At the HSE06 on r²SCAN geometries level, an O atom (bonded to 3 In and 1 Ga; 3.76 Å from the defect) at an O vacancy holding two H (charge 0; as two H on metals; the missing O was bonded to 4 In; nearest metals In at 2.1 Å, In at 2.2 Å, In at 2.4 Å, In at 2.6 Å and In at 3.8 Å) in amorphous In-Ga-Zn oxide (In:Ga:Zn = 3:1:1) (remark: such values missed their lab check; a learned potential made the glass; the structure isn't a minimum in HSE06) shows a NQCC C_Q for ¹⁷O of -1.60 MHz. At the PBEsol level, a rutile TiO$_{2}$ supercell (16 formula units) with 1 Y and 1 P substituting for Ti atoms (lowest arrangement found, stress-free, space group P1, the ideal rutile cell's axes a ≤ b) (remark: not checked against measurements; the rutile cell can't hold a distortion that may lower it; the cell is polar, so this may be a frozen ferroelectric's response; undoped rutile TiO2 comes out much too soft; includes local shifts around the defects) shows a P$_{ion}$ (formal charges) of 12.2 μC cm⁻². According to r²SCAN+rVV10, the etch step CHF3(g) → CHF2 (on 1 S) + F (on 1 Zn) (CHF3 breaking its C-F bond) on bare ZnS(110) of the F4̄3m zinc-blende polymorph (1.22 nm² cell) has a Bader charge on the reacting Zn atom in the transition state of 1.08 e, a Bader charge on the reacting S atom in the transition state of -0.91 e, a Bader charge on the reacting C atom in the transition state of 1.61 e and a Bader charge on the reacting F atom in the transition state of -0.71 e. According to B3LYP-D4/C-PCM, the breaking of the Si-O bond in a cluster model of SiO$_{2}$, Si(OH)$_{3}$-OSiH$_{3}$, on reaction with H$_{3}$PO$_{4}$ in the aqueous phase (6 further explicit waters, etchant at 1 mol/L, associative path) (remark: this method missed its lab check) has a Gibbs free energy at 25 °C of the upper point relative to the lower point (points taken from the ωB97M-V barrier) of 68.6 kJ mol⁻¹. At the PBEsol on HSE06 geometries level, the gallium-vacancy pair (Ga$_{Al}$–V$_{N}$) in wurtzite AlN (P6$_{3}$mc) (charge +2, spin 1/2, about Cs symmetry, nucleus: Al with 4 N at 1.87 to 1.91 Å, 3.02 Å from the atom with the most spin, mean of 2 alike) shows a Voronoi spin population of the atom of 0.005 electrons. According to ωB97M-V/SMD//B3LYP-D4, the aqueous cleavage of the Hf-O bond of Hf(OH)3-OAl(OH)2(H2O) (a cluster model of doped or mixed HfO2) by F⁻ (3 further explicit waters, etchant at 1 mol/L, a path on which the metal first binds the new group) (remark: this method missed its lab check; includes the metal's uptake of water; the metal may hold too few waters; forms with a further bridge, which can be much lower, were left out) has a ΔE$_{elec}$ of the Hf–O bond-breaking transition state TS2 vs. separated reactants of -150.4 kJ mol⁻¹. At the PBEsol on HSE06 geometries level, the aluminum-tungsten pair (Al$_{Zr}$–W$_{Hf}$) in ordered Hf$_{0.5}$Zr$_{0.5}$O$_{2}$ (Pc) (polar orthorhombic phase, Hf and Zr in alternate (001) planes, charge -2, spin 3/2, about C1 symmetry, nucleus: O with 1 Hf at 2.03 Å and 2 Zr at 2.03 to 2.14 Å, 2.89 Å from the atom with the most spin) shows an isotropic hyperfine parameter a for ¹⁷O of -7.08 MHz, an axial component of the ¹⁷O hyperfine tensor, (A∥ − A$_{iso}$)/2 of -0.76 MHz and a Voronoi spin population of the atom of 0.032 electrons. According to r2SCAN, a Zn atom (bonded to 5 O at 1.91 to 2.48 Å) in a-Ga-Zn-O (cation ratio Ga:Zn = 1:2) (defect-free, quenched sample 4) (remark: such values missed their lab check; a learned potential made the glass) has a ⁶⁷Zn C_Q of 33.8 MHz and an asymmetry parameter η of the electric field gradient tensor of 0.89. At the PBEsol on r²SCAN geometries level, osmium in an interstitial position in TiSi$_{2}$ (Fddd) (remark: not checked against measurements) shows a solution energy of Os relative to bulk Os of 3.10 eV. At the r²SCAN with half a core hole level, an O atom (neighbours Zn at 1.93 Å (which has 4 O), Zn at 1.95 Å (4 O), Zn at 2.17 Å (4 O), In at 2.20 Å (5 O); 2.61 Å from the defect) at an O vacancy (charge +2; the missing O was bonded to 1 In and 3 Zn; nearest metals In at 1.9 Å, Zn at 2.2 Å, Zn at 2.6 Å, Zn at 3.0 Å and Zn at 3.3 Å) in amorphous In-Zn oxide (In:Zn = 1:1) (1 eV broadening, energy scale calibrated to ZnO's measured peak) (remark: such values missed their lab check; a learned potential made the glass; includes a lasting rearrangement of the glass) shows an O K-edge XANES onset energy at σ = 0.25 Mb of 531.61 eV, an intensity-weighted mean energy of the O K-edge absorption (528–548 eV) of 538.63 eV, an energy position of peak 1 of 4 in the O K-edge X-ray absorption near-edge structure of 534.8 eV, an O K-edge NEXAFS peak energy (2nd peak out of 4) of 537.0 eV, a photon energy at the 3rd of 4 O K-edge absorption maxima of 542.7 eV and a location of the 4th of 4 maxima in the O K-edge absorption cross-section of 545.9 eV. At the r²SCAN+rVV10//rev-vdW-DF2 level, the reaction Ni(CH2CHCH2)(Cp)* → Ni(CH2CHCH)(Cp)* + H* on Ni-terminated δ-Ni2Si(100) (axes b < a < c) precovered with 22.9 Ni per nm² (1.05 nm² cell) (remark: the same calculation in rev-vdW-DF2 missed its lab check on clean surfaces' barriers; may include the slab's own magnetism; an adsorbate's ring lies on the surface, and has nearly left its metal; an adsorbed state may be short-lived; the barrier may be too high, as the path starts above the reactants' lowest state; the program warned about an electronic state) shows an activation energy from the adsorbed reactant of 0.40 eV. According to r²SCAN+rVV10, the band of the antisymmetric deformation of CH3 bonded to N (12 modes per cell) at the reacting site before the step O-Mo(NMe2)3* → O-MoH(NMe2)2* + MeN=CH2 (earlier: Mo(NMe2)4 binds at O-H and loses NMe2 as HNMe2) on α-cristobalite SiO$_{2}$(101) slab bearing 4.9 single silanols (≡Si-OH) per square nanometer of surface (1.6 nm² cell) (remark: such values missed their lab check in r2SCAN+rVV10) has a min. harmonic freq. in the band of 1450 cm-1, a harmonic wavenumber of the highest mode in the band of 1504 cm-1, a harmonic infrared absorption frequency for surface-normal polarisation of 1485 cm-1 and a harmonic wavenumber for an electric field parallel to the surface of 1471 cm-1. According to r2SCAN, interstitial O in amorphous In-Ga-Zn oxide (In:Ga:Zn = 3:2:1) (at a site where it rests at charge 0 as a peroxide ion, with O bonded to In at 2.28 Å, In at 2.43 Å, In at 2.49 Å, and O bonded to In at 2.14 Å, In at 2.20 Å, In at 2.43 Å) (remark: a learned potential made the glass; not checked against measurements, and a related check on crystals missed; one site in one model) has a charge-state transition level (−2/0) referenced to the VBM of 0.28 eV. At the r2SCAN level, Ge migration by the vacancy mechanism in VN (P-6m2) (on V's site, paired with a vacancy of V, rich limits set by the pure elements or spontaneous vacancies, ignoring other compounds) (remark: this method missed its lab check; a structure wasn't relaxed in its final electronic state; diffusion in real samples may be far faster) shows an activation energy of diffusion with equilibrium vacancies, V-rich of 6.74 eV and an activation energy of diffusion with equilibrium vacancies, N-rich of 4.03 eV. According to HSE06 on r²SCAN geometries, Re-doped β-Ga$_{2}$O$_{3}$ (C2/m, 8.33% of Ga sites substituted, 3.2×10²¹ cm⁻³) (periodic array of neutral dopants, site beside 6 O, at the undoped r2SCAN lattice, no spin-orbit coupling) (remark: not checked against measurements) has a Re contribution to the conduction band minimum of 8.2 % and an energy of the minority-spin conduction band edge relative to the majority-spin edge of 0.075 eV. At the PBEsol level, cadmium-doped wurtzite ZnS (16.7% of cation sites) (stress-free, one quasi-random Zn40Cd8S48 cell, single domain) (remark: not checked against measurements) shows a piezoelectric tensor component e$_{33}$ of 0.23 C m⁻², a piezoelectric tensor component e$_{31}$ of -0.17 C m⁻², a piezoelectric tensor component e$_{15}$ of -0.12 C m⁻² and an effective thin-film piezoelectric coefficient e$_{31}$,f of -0.25 C m⁻². At the r²SCAN+rVV10 level, the band of the rock of CH3 bonded to N (the highest in wavenumber of 3 such; one mode per cell) at the reacting site after the step SiMe3(NMe2) → SiMe3* + NMe2* on θ_O = 0.5 ML on W(110), threefold hollow sites, (2×1) (1.1 nm² cell) (remark: not checked against measurements; the product may have lower forms) shows an IR band intensity per simulation cell (electric field along the surface normal) of 2.4 km/mol. According to CCSD(T)//ωB97X-D3(BJ), the gas-phase ligand exchange Ti(N(CH3)2)2Cl2 + SiH2Cl2 → Ti(N(CH3)2)Cl3 + SiH2ClN(CH3)2 (remark: not checked against measurements) has a reaction enthalpy ΔH$_{r}$ (298 K) of -22.9 kJ mol⁻¹. At the r²SCAN with HSE06 band edges + a hydrogenic model with r²SCAN's band mass level, tin incorporated on the gallium sublattice in ordered Ga$_{0.875}$Al$_{0.125}$As (F$\bar{4}$3m) (an ordered alloy, on the 4a site with 4 As neighbours at a mean 2.46 Å, in the growth that favours it most, with chemical potentials relative to the elements of 0 eV for Sn and -0.75 eV for Ga) (remark: not checked against measurements) shows a charge-state 0 formation energy (E$_{F}$ at the VB maximum) of 0.99 eV. At the r²SCAN+rVV10//rev-vdW-DF2 level, the reaction Al(N(CH3)2)2I* → Al(N(CH3)2)2* + I* on Al/Cu-terminated η2-CuAl(001) (axes b < c < a) (remark: this method puts whole depositions too far uphill) shows a Δ$_{r}$E for separately adsorbed species of -0.06 eV. At the rev-vdW-DF2//r²SCAN+rVV10 level, WCl5 adsorbed on bare β-Ga2O3(010) (coverage 0.73 per nm², intact) (remark: not checked against measurements; the surface is metastable, as it has a lower form; at best metastable, as a reacted form is lower in r2SCAN+rVV10; a bond of the surface opens) shows an adsorbate binding energy E$_{b}$ (more negative = stronger binding) of -3.34 eV. According to HSE06 ΔSCF on r²SCAN geometries, cobalt incorporated on the silicon sublattice in 4H-SiC (4H polytype, charge +1, on the Si site with 4 C at 1.89 to 1.90 Å, atom: Co with 4 C at 1.88 to 1.90 Å, part of the defect) (remark: such values missed their lab check, which had only other elements) has a Co 2p core-level binding energy shift relative to interstitial Co in charge state -1 of 4.96 eV. According to r2SCAN, an N vacancy near the interface of Si3N4 on the polar faces of GaN (3.9 Å into the GaN from interface 1, the Ga face, (0001), of GaN against Si3N4) (remark: one site in one model; the same calculation in HSE06 missed its lab check) has a defect transition level (+1/0) above E$_{V}$ of GaN of 2.16 eV. According to RPBE//r²SCAN+rVV10, the reaction Ga* + F* + CF3COOH(g) → Ga(CF3COO)* + HF(g) at a top Ga atom (originally bonded to 5 F) on GaF$_{3}$(01$\bar{1}$2) at its fivefold site (2.01 nm² cell) (remark: not checked against measurements) has a reaction energy of the ligand's uptake of -0.31 eV.